Simulation summary

| Formula | Symmetry | Case | Method | Remark | Result | measured |
|---|---|---|---|---|---|---|
| carbon | Fd-3m | neutral carbon interstitial, 54-atom supercell, referenced to the pure elements | SevenNet-0 (machine-learned potential) | - | E_f 6.53 eV | - |
| rock-salt tantalum(IV) carbide (110) surface | - | 7.8 Å thick film | DFT (r2SCAN) | - | electron work function 3.91 eV | TaC (Fm-3m): work function 3.7 eV (in vacuum, approximate) |
| Ga4 N3 P1 | P-43m | - | DFT (PBEsol) | - | heat of formation -0.36 eV atom⁻¹ | - |
| InGaAlAs3 | Imm2 | (010) surface, 4.1 Å film | DFT (r2SCAN) | - | surface energy per unit area 0.57 J/m² | - |
| CrTaO4 | Cmmm | - | DFT (PBE) | - | average volume per atom 11.1 Å³/atom | - |
| titanium tantalum aluminum carbide TiTaAlC | P-3m1 | aluminum-site gallium, 1 out of 8 | PET-MAD-S 1.6 (machine-learned potential) | - | energy of substitution -0.09 eV | - |
| yttrium scandium fluoride YSc₂F₉ | P-3m1 | - | LDA (VWN) | doubtful | hole effective mass (harmonic mean over directions) 4.100 mₑ | - |
| Al2 B1 N3 (100) surface | Cmc2₁ | 13.4 Å thick film | PBEsol+D3(BJ) | doubtful: it includes the strain energy of another functional's geometry | surface energy per unit area 3.28 J/m² | - |
| D019 MoCo3 | P63/mmc | Cu substituting for Co, 1 in 18 | MACE-MPA-0 (machine-learned potential) | - | energy of substitution 0.59 eV | - |
| ordered TiGa₀.₅Al₀.₅ | Cmmm | neutral vacant gallium site, +0.75% equibiaxial strain parallel to (100) ({100} of the underlying tetragonal lattice), 32-atom simulation cell, pure elements as reservoirs | DFT (PBEsol) | - | E_f 2.86 eV | - |
| Cd3ZnSe4 | Cm | - | Stillinger-Weber (force field) | - | minimum optical phonon frequency ω_min at the Γ point (imaginary modes negative) 74.82 cm⁻¹ | - |
| In2Al3Sb5 | R3m | (11-20) surface, 4.5 Å film | DFT (LDA) | - | IP 5.19 eV | - |